DFT results

| Compound | Symmetry | Case | experimental value | Theory | Remark | Result |
|---|---|---|---|---|---|---|
| RbAlBiH | P3m1 | - | - | LDA | - | orientationally averaged effective hole mass (harmonic average) 0.116 m0 |
| MgNiSn2O6 (magnesium nickel tin oxide) | No. 146 | - | - | r2SCAN | doubtful | orientationally averaged effective hole mass (harmonic average) 2.211 m0 |
| In5AlP5As | No. 156 | cell parameters taken from Ga5AlP5As | - | PBEsol | - | orientationally averaged effective hole mass (harmonic average) 0.265 m0 |
| wolframite-type gallium orthotantalate | - | under biaxial strain of +3% in the (001) plane, other dimensions fixed | - | HSE06 | doubtful | orientationally averaged effective hole mass (harmonic average) 1.805 m0 |
| NiTa2Cl12 (nickel tantalum chloride) | No. 2 | - | - | r2SCAN | doubtful | orientationally averaged effective hole mass (harmonic average) 3.697 m0 |
| SrTaH7 | P21/m | - | - | r2SCAN | doubtful | orientationally averaged effective hole mass (harmonic average) 1.326 m0 |
| InGa3Al2N6 (indium gallium aluminum nitride) | No. 21 | - | - | r2SCAN | - | orientationally averaged effective hole mass (harmonic average) 0.475 m0 |
| BAlN2 | Pca21 | +1.5% biaxial strain in the (001) plane | - | PBEsol | - | orientationally averaged effective hole mass (harmonic average) 0.670 m0; total energy per atom referenced to zero strain 6.135 meV/atom; mean biaxial stress (tension positive) 8.397 GPa |
| MgBeZn4Se6 (magnesium beryllium zinc selenide) | No. 156 | - | - | r2SCAN | - | orientationally averaged effective hole mass (harmonic average) 0.397 m0 |
| MnGe2SSe2 | No. 44 | - | - | PBEsol | doubtful: the gap is so narrow that the bands may be inverted | orientationally averaged effective hole mass (harmonic average) 0.090 m0 |
| AgNCO | Cm | - | - | revTPSS | - | orientationally averaged effective hole mass (harmonic average) 1.583 m0 |
| 4H-germanium carbide | - | - | - | r²SCAN+D3(BJ)-ATM | - | orientationally averaged effective hole mass (harmonic average) 0.440 m0 |
| TlNa4Cl5 (thallium sodium chloride) | No. 71 | - | - | vdW-DF-cx | doubtful | orientationally averaged effective hole mass (harmonic average) 0.717 m0 |
| Cu2GaAlS4 | I-4 | +1.5% uniaxial strain along [110] | - | PBEsol | - | orientationally averaged effective hole mass (harmonic average) 0.500 m0; total energy per atom referenced to zero strain 1.203 meV/atom; uniaxial stress σ (positive in tension) 1.490 GPa |
| Ag2HfWO6 (silver hafnium tungsten oxide) | No. 225 | - | - | mBJ | doubtful | orientationally averaged effective hole mass (harmonic average) 1.797 m0 |
| PbMnCdF6 (lead manganese cadmium fluoride) | No. 149 | - | - | PBEsol+U | - | orientationally averaged effective hole mass (harmonic average) 2.198 m0; maximum atom-resolved spin moment 4.665 Bohr magnetons |
| rhombohedral elemental selenium | No. 148 | external pressure of 3 GPa | Se (trigonal, P3121) at ambient pressure: hole mass 1.4 m_e (density-of-states) | HSE06+D3 | - | orientationally averaged effective hole mass (harmonic average) 1.367 m0 |
| Ca2Sr2SiGe | No. 115 | - | - | PBEsol | doubtful | orientationally averaged effective hole mass (harmonic average) 0.498 m0 |
| RbMgAuTe2 (rubidium magnesium gold telluride) | No. 119 | - | - | WC | doubtful | orientationally averaged effective hole mass (harmonic average) 0.781 m0 |
| C5N4 | R3c | at 3 GPa | - | rev-vdW-DF2 | doubtful | orientationally averaged effective hole mass (harmonic average) 2.447 m0 |
| BaPbZr2O6 | Amm2 | on the lattice of BaPbTi2O6 | - | revTPSS | - | orientationally averaged effective hole mass (harmonic average) 0.642 m0 |
| Pb3In4O9 (lead indium oxide) | No. 155 | cell parameters taken from Ba3In4O9 | - | PBEsol | - | orientationally averaged effective hole mass (harmonic average) 1.669 m0 |
| PbHg3Te4 (lead mercury telluride) | No. 121 | - | - | SCAN+rVV10 | doubtful: the gap is so narrow that the bands may be inverted | orientationally averaged effective hole mass (harmonic average) 0.650 m0 |
| C8H6N2S6 | No. 14 | external pressure of 1 GPa | - | r²SCAN+D3(BJ)-ATM | - | orientationally averaged effective hole mass (harmonic average) 0.978 m0 |